Simulation summary

Q: What does BEEF-vdW give for cesium strontium calcium hydride (Cs₂SrCaH₆) (Fm-3m) (remark: without LO-TO splitting)?
A: The highest zone-center phonon is 1187 cm-1.